Calculated properties

Within GGA-PBE, LaNdBi2 (space group R-3m) (-1.5% biaxial strain in the (0001) plane) is found to have a theoretical VBM–CBM gap of 0.00 eV. shcherbinaite (vanadium(V) oxide) (under biaxial strain of -0.5% in the (100) plane) was studied in PBE0, where its theoretical VBM–CBM gap equals 4.07 eV. When unstrained V2O5 (Pmmn) is measured, the band gap is 2.34 eV.